crystal	space group	system	method	result
NiAl₅	P4/mmm	(110) slab, 5.9 Å thick film	MACE-MPA-0 (machine-learned potential)	surface formation energy 1.11 J/m²
MgBe7C4	P-43m	-	SG4	speed of sound (longitudinal, polycrystalline) 12.34 km s⁻¹; shear sound speed (polycrystalline) 7.679 km s⁻¹; Debye temperature from elastic wave velocities 1288 K